crystal & space group & method & bulk modulus [GPa] & observed \\
\hline
BiKTe$_2$ & Fd$\bar{3}$m & r²SCAN & 30 & - \\
Al$_4$C$_9$Ti$_{12}$ & C2/m & r²SCAN & 186 & - \\
Hg$_3$In$_2$O$_{12}$Te$_2$ & Pn$\bar{3}$ & r2SCAN+rVV10 & 169 & - \\
alpha-Y2Si2O7 & P-1 & PBEsol & 110 & Y2Si2O7 (γ, P21/c): bulk modulus = 112 GPa (ceramic) \\
Cm$_3$TaO$_7$ & Ama2 & r²SCAN & 133 & - \\
ordered Mg$_{0.2}$Cd$_{0.8}$Te & I$\bar{4}$m2 & r2SCAN+rVV10 & 42 & - \\
As$_2$C$_2$Hf$_3$ & P$\bar{3}$m1 & r²SCAN & 168 & - \\
AlGe$_2$MgRb$_2$ & P$\bar{4}$m2 & r²SCAN & 18 & - \\
Al$_2$CaRu & Cmcm & r²SCAN & 55 & - \\
copper metaphosphate (CuP$_2$O$_6$) & C2/c & r2SCAN+U+rVV10 & 110 & - \\
Hf$_2$Te & P4/nmm & r²SCAN & 40 & - \\
Pb2ZnNiO6 & R3 & r2SCAN+U & 154 & - \\
TiTa2CN2 & P63/mmc & r²SCAN & 328 & - \\
Be3BPON4 & P21 & r2SCAN+rVV10 & 258 & - \\
NZr$_4$ & Cmce & r²SCAN & 118 & - \\
Ca$_4$InIr & F$\bar{4}$3m & r²SCAN & 38 & - \\